Simulation summary

Crystal; Case; Functional; Remark; Result
clean GaN(10-10); "F atom (in F5W; bonded to W; F-W 1.88 Å) of the adsorbed product of the step WF6 → WF5* + F*, coverage 1.01 per nm²"; PBEsol ΔSCF on r2SCAN+rVV10 geometries; "its lab check passed, but had no case like this; the product may have lower forms; less sure, as electrons probably drifted into a level that the hole pulls down"; F 1s binding energy (referenced to the vacuum level of the adsorbate-free surface, calibrated to one measured line) 689.53 eV
4H-SiC(0001) surface with one OH bonded to each topmost Si atom; "F atom (in F5W; bonded to W; accepting an H bond from O; one of 4 alike) of the adsorbed product of the step O-H* + WF6 → O-WF5* + HF, coverage 1.02 per nm²"; PBEsol ΔSCF on r2SCAN+rVV10 geometries; "its lab check passed, but had no case like this; an idealized termination; the product may have lower forms; less sure, as electrons probably drifted into a level that the hole pulls down"; F 1s binding energy (referenced to the vacuum level of the adsorbate-free surface, calibrated to one measured line) 690.81 eV
fluorinated wurtzite ZnO(10-10), with 11.9 F per nm²; "surface F atom (bonded to 3 Zn; 3.0 Å below the adsorbate-free surface's top heavy atom; one of 2 alike) beside reacted HCl (split into Cl (on Zn) and H (on O)), coverage 0.75 per nm²"; r2SCAN ΔSCF on r2SCAN+rVV10 geometries; "its lab check passed, but had no case like this; the surface is metastable, as it has a lower form; other products may be lower"; F 1s binding energy (referenced to the vacuum level of the adsorbate-free surface, calibrated to one measured line) 691.22 eV
dimerized (100) face of Si0.5Ge0.5, each dimer carrying OH on its silicon atom and H on its germanium atom, with the OH groups zigzagging from side to side along the row; F atom (bonded to Si of the surface) of reacted XeF2 (split into Xe (with no bond to the surface), F (on Ge) and F (on Si)), coverage 0.82 per nm²; PBEsol ΔSCF on r2SCAN+rVV10 geometries; "its lab check passed, but had no case like this; one random arrangement of the alloy; other products may be lower"; F 1s binding energy (referenced to the vacuum level of the adsorbate-free surface, calibrated to one measured line) 690.18 eV
hydrogen-passivated Si(110) surface with one H per outermost Si atom; "F atom (bonded to Si of the surface; accepting an H bond from N) of reacted NF3 (split into F2HN (with H from the slab, with no bond to the surface) and F (on Si)), coverage 0.80 per nm²"; PBEsol ΔSCF on r2SCAN+rVV10 geometries; other products may be lower; F 1s binding energy (referenced to the vacuum level of the adsorbate-free surface, calibrated to one measured line) 690.37 eV
amorphous Al2O3 on an amorphous InGaZnO4 substrate; "added F atom (bonded to 2 Al at 1.82 to 1.88 Å with an angle of 166°; 2.9 Å into the amorphous Al2O3 from the interface) at an O vacancy with added 2 F (charge 0; 2.3 Å into the amorphous Al2O3 from the interface) in a stack"; r2SCAN ΔSCF on HSE06 geometries; "atoms' shifts narrowly missed their lab check; one small model of the interface"; core-level F 1s binding energy (on a scale that puts the mean O 1s line of the amorphous Al2O3 at 531 eV, calibrated to one measured line of each element) 686.04 eV
a-HfO2 (6.7 F/nm²); "F atom (bonded to Mo, and to Hf of the surface; one of 3 alike) of intact adsorbed MoF6, coverage 0.84 per nm²"; r2SCAN ΔSCF on r2SCAN+rVV10 geometries; "its lab check passed, but had no case like this; one small patch, and a learned potential made the glass; the surface is metastable, as it has a lower form; a bond of the surface opens"; F 1s binding energy (referenced to the vacuum level of the adsorbate-free surface, calibrated to one measured line) 690.66 eV
clean GaAs(110); "F atom (bonded to Ga of the surface; F-surface Ga 1.76 Å) of reacted NF3 (split into FN (on As and Ga) and 2 × F (on Ga)), coverage 0.74 per nm²"; HSE06 ΔSCF on r2SCAN+rVV10 geometries; "its lab check passed, but had no case like this; other products may be lower"; F 1s binding energy (referenced to the vacuum level of the adsorbate-free surface, calibrated to one measured line) 688.38 eV
AlN (0001) face with adsorbed fluorine (F/top-layer Al atomic ratio = 0.75); "surface F atom (bonded to Al, and to Zr of the adsorbate; 0.1 Å below the adsorbate-free surface's top heavy atom; one of 2 alike) beside intact adsorbed ZrCl4, coverage 1.00 per nm²"; HSE06 ΔSCF on r2SCAN+rVV10 geometries; "its lab check passed, but had no case like this; the slab has an unscreened polarization field; the slab's own field lowers the top's lines by roughly 0.55 eV against the substrate's; a bond of the surface opens"; F 1s binding energy (referenced to the vacuum level of the adsorbate-free surface, calibrated to one measured line) 692.37 eV
La2O3(0001) (hexagonal phase, clean surface); "F atom (in F4S; bonded to S; F-S 1.58 Å) of reacted SF6 (split into F4S (on La) and 2 × F (on La)), coverage 0.83 per nm²"; r2SCAN ΔSCF on r2SCAN+rVV10 geometries; "its lab check passed, but had no case like this; other products may be lower; a little less sure, as it converged slowly"; F 1s binding energy (referenced to the vacuum level of the adsorbate-free surface, calibrated to one measured line) 692.76 eV
bare Rh(111); "F atom (in F5W; bonded to W, and to Rh of the surface; one of 2 alike) of the adsorbed product of the step WF6 → WF5* + F*, coverage 1.01 per nm²"; r2SCAN ΔSCF on r2SCAN+rVV10 geometries; "its lab check passed, but had no case like this; the product may have lower forms"; F 1s core-level binding energy (CLBE, Fermi-level reference, aligned to one measured peak) 684.04 eV
bare TiN(100); "F atom (bonded to Ti of the surface; one of 2 alike) of the adsorbed product of the step WF5* → WF4* + F* (earlier: WF6 dissociates at its bond to F), coverage 0.86 per nm²"; RPBE ΔSCF on r2SCAN+rVV10 geometries; "its lab check passed, but had no case like this; the product may have lower forms"; F 1s core-level binding energy (CLBE, Fermi-level reference, aligned to one measured peak) 683.90 eV
bare (0001) β-Si3N4; F atom (bonded to Si of the surface) of reacted SiF4 (split into F3Si (on N and Si) and F (on Si)), coverage 0.67 per nm²; r2SCAN ΔSCF on r2SCAN+rVV10 geometries; "its lab check passed, but had no case like this; the surface is metastable, as it has a lower form; other products may be lower"; F 1s binding energy (referenced to the vacuum level of the adsorbate-free surface, calibrated to one measured line) 691.84 eV
Si4O5N2/Si(001); "added F atom (bonded to 1 Si at 1.70 Å; 0.9 Å into the Si from the interface) at a regular Si-Si bond with added F (charge -1; 1.0 Å into the Si from the interface) in a stack"; PBEsol ΔSCF on HSE06 geometries; "atoms' shifts narrowly missed their lab check; one small model of the interface; atoms move off their sites; a bond of the stack has broken"; F 1s BE (vs. Si VBM, calibrated to one measured peak) 683.49 eV
clean In0.5Ga0.5As(110); F atom (bonded to Ga of the surface) of reacted SF6 (split into F3S (with no bond to the surface), F (on In), F (on As) and F (on Ga)), coverage 0.69 per nm²; HSE06 ΔSCF on r2SCAN+rVV10 geometries; "its lab check passed, but had no case like this; the alloy is an ordered stand-in; other products may be lower"; F 1s binding energy (referenced to the vacuum level of the adsorbate-free surface, calibrated to one measured line) 688.88 eV
orthorhombic Hf0.5Zr0.5O2 between TiN(111) electrodes with 5.6 more O per nm²; "added F atom (bonded to 3 Hf at 2.14 to 2.65 Å and 1 Ti at 2.56 Å; 2.4 Å into the orthorhombic Hf0.5Zr0.5O2 from the electrode's outer plane that the polarization points towards) at interstitial F (2.4 Å into the orthorhombic Hf0.5Zr0.5O2 from the electrode's outer plane that the polarization points towards) in a stack"; PBEsol ΔSCF on r2SCAN geometries; "atoms' shifts narrowly missed their lab check; one small model of the interface; the oxide has a head-to-head domain wall; the oxide's binding energies are probably too high"; F 1s XPS peak position in binding energy (E_F = 0, calibrated to one measured peak) 685.88 eV
amorphous HfO2 on an amorphous InGa3Zn2O8 substrate; "added F atom (bonded to 1 Zn at 2.12 Å and 1 Hf at 2.12 Å with an angle of 124°; at the interface) at an O vacancy with added 2 F (charge 0; 0.3 Å into the amorphous HfO2 from the interface) in a stack"; HSE06 ΔSCF; "atoms' shifts narrowly missed their lab check; one small model of the interface"; F 1s BE vs. amorphous InGa3Zn2O8 VBM (calibrated to one measured line) 682.15 eV
fluorinated bixbyite In2O3(111) surface (3.4 bridging F/nm²); "F atom (in C5HF6O2; bonded to C; one of 6 alike) of reacted hexafluoroacetylacetone (enol) (split into C5HF6O2 (on In) and H (on O)), coverage 0.56 per nm²"; HSE06 ΔSCF on r2SCAN+rVV10 geometries; "its lab check passed, but had no case like this; other products may be lower"; F 1s binding energy (referenced to the vacuum level of the adsorbate-free surface, calibrated to one measured line) 693.64 eV
bare Ta(110); "F atom (bonded to C; one of 6 alike) of intact adsorbed hexafluoroacetylacetone (enol), coverage 0.81 per nm²"; r2SCAN ΔSCF on r2SCAN+rVV10 geometries; its lab check passed, but had no case like this; F 1s core-level binding energy (CLBE, Fermi-level reference, aligned to one measured peak) 687.72 eV
HfO2/SiO2 on Si0.75Ge0.25(001) pseudomorphically strained to Si; "added F atom (bonded to 1 Si at 1.63 Å; 0.4 Å into the Si0.75Ge0.25 from the Si0.75Ge0.25/SiO2 interface at the channel's upper face) at an O vacancy with added 2 F (charge 0; 0.2 Å into the Si0.75Ge0.25 from the Si0.75Ge0.25/SiO2 interface at the channel's upper face) in a stack"; r2SCAN ΔSCF on HSE06 geometries; "atoms' shifts narrowly missed their lab check; one small model of the interface; the alloy is an ordered stand-in"; fluorine 1s core-electron binding energy (ref. Si0.75Ge0.25 VBM, single-line experimental calibration) 685.71 eV
rutile SnO2(110) bearing terminal and bridging OH at 4.7 and 4.7 nm⁻² respectively; "F atom (in F5W; bonded to W; accepting an H bond from O; one of 4 alike) of the adsorbed product of the step O-H* + WF6 → O-WF5* + HF, coverage 0.78 per nm²"; r2SCAN ΔSCF on r2SCAN+rVV10 geometries; "its lab check passed, but had no case like this; the product may have lower forms"; F 1s binding energy (referenced to the vacuum level of the adsorbate-free surface, calibrated to one measured line) 691.01 eV
amorphous HfO2 on amorphous SiO2; "added F atom (bonded to 2 Hf at 2.12 to 2.18 Å with an angle of 109°; 1.0 Å into the amorphous HfO2 from the interface) at an O vacancy with added 2 F (charge 0; 0.5 Å into the amorphous HfO2 from the interface) in a stack"; HSE06 ΔSCF; "atoms' shifts narrowly missed their lab check; one small model of the interface; includes a wider rearrangement of the stack"; F 1s BE vs. amorphous HfO2 VBM (calibrated to one measured line) 681.80 eV
bare (010) β-Ga2O3; "F atom (in F4Mo; bonded to Mo; F-Mo 1.82 Å) of reacted MoF6 (split into F4Mo (on Ga and O) and 2 × F (on Ga)), coverage 0.73 per nm²"; r2SCAN ΔSCF on r2SCAN+rVV10 geometries; "its lab check passed, but had no case like this; the surface is metastable, as it has a lower form; other products may be lower; less sure, as electrons probably drifted into a level that the hole pulls down"; F 1s binding energy (referenced to the vacuum level of the adsorbate-free surface, calibrated to one measured line) 691.48 eV
pristine Al(111); "F atom (bonded to Al of the surface; one of 2 alike) of reacted NF3 (split into N (on Al) and 3 × F (on Al)), coverage 0.91 per nm²"; r2SCAN ΔSCF on r2SCAN+rVV10 geometries; "its lab check passed, but had no case like this; other products may be lower"; F 1s core-level binding energy (CLBE, Fermi-level reference, aligned to one measured peak) 684.33 eV
NH2-, OH- and NH-terminated amorphous Si2N2O (1.7, 3.4 and 3.4 per nm², respectively); "F atom (bonded to Hf; accepting an H bond from O; one of 2 alike) of intact adsorbed HfF4, coverage 0.85 per nm²"; r2SCAN ΔSCF on r2SCAN+rVV10 geometries; "its lab check passed, but had no case like this; one small patch, and a learned potential made the glass; the surface is metastable, as it has a lower form"; F 1s binding energy (referenced to the vacuum level of the adsorbate-free surface, calibrated to one measured line) 689.85 eV
Al2O3/GaN(0001); "added F atom (bonded to 1 Al at 1.82 Å and 1 Ga at 1.91 Å with an angle of 137°; 0.8 Å into the amorphous Al2O3 from the interface at the Ga face (0001) of GaN) at an O vacancy with added 2 F (charge 0; 0.7 Å into the amorphous Al2O3 from the interface at the Ga face (0001) of GaN) in a stack"; r2SCAN ΔSCF on HSE06 geometries; "atoms' shifts narrowly missed their lab check; one small model of the interface; the glass has partly ordered"; fluorine 1s core-electron binding energy (ref. GaN VBM, single-line experimental calibration) 684.25 eV
hydroxylated m-ZrO2(-111) slab with 4.5 bridge-bonded OH per nm² of surface; F atom (bonded to Zr of the surface) of reacted CF2 (split into CHFO (with OH from the slab, on Zr) and F (on Zr)), coverage 0.75 per nm²; PBEsol ΔSCF on r2SCAN+rVV10 geometries; "its lab check passed, but had no case like this; other products may be lower"; F 1s binding energy (referenced to the vacuum level of the adsorbate-free surface, calibrated to one measured line) 688.49 eV
0.25 ML O(hcp)/Ru(0001)-(2×2); "F atom (in F5W; bonded to W; F-W 1.83 Å; one of 2 alike) of the adsorbed product of the step WF6 → WF5* + F*, coverage 0.99 per nm²"; RPBE ΔSCF on r2SCAN+rVV10 geometries; "its lab check passed, but had no case like this; the product may have lower forms"; F 1s core-level binding energy (CLBE, Fermi-level reference, aligned to one measured peak) 684.90 eV
fluorinated bixbyite Y2O3(111) surface (3.1 bridging F/nm²); "surface F atom (bonded to 3 Y; 0.3 Å above the adsorbate-free surface's top heavy atom) beside reacted SiMe3Cl (split into C3H9Si (on O) and Cl (on Y)), coverage 0.52 per nm²"; HSE06 ΔSCF on r2SCAN+rVV10 geometries; "its lab check passed, but had no case like this; other products may be lower"; F 1s binding energy (referenced to the vacuum level of the adsorbate-free surface, calibrated to one measured line) 688.16 eV